We ran MACE-MPA-0 (machine-learned potential) on FeCoIn [I4mm] and found that its single-crystal elastic constant C44 is 74.11 GPa, its VRH Poisson's ratio is 0.329, its longitudinal sound velocity v_l (polycrystalline) is 4.526 km/s, its polycrystalline shear wave velocity is 2.283 km/s and its Debye temperature Θ_D from the average sound velocity is 312.1 K.

When ordered Cd0.25Hg0.75S [P-43m] ((110) biaxial strain, ε = +1.5%) is calculated with Stillinger-Weber (force field), the volume is 25.5 Å^3/atom.